Simulation summary

Within r2SCAN+rVV10, a top Al atom (originally bonded to 3 F and 3 O) carrying 1 SCH3 (the surface has 1 F fewer) on fluorinated (0001)-oriented alpha-phase Al2O3, fluorine areal density 10.2×10¹⁴ cm⁻² (on a reconstructed surface, cell area 1.37 nm²) (remark: the surface has many rebuilt forms, and lower ones may exist) is found to have a net Bader charge on the Al atom of 2.58 e, a Σq_Bader over the ligands of -0.71 e, an outward displacement of the Al atom of 0.05 angstrom, a minimum Al-surface bond length of 1.75 angstrom and a number of surface bonds retained by the Al atom of 5.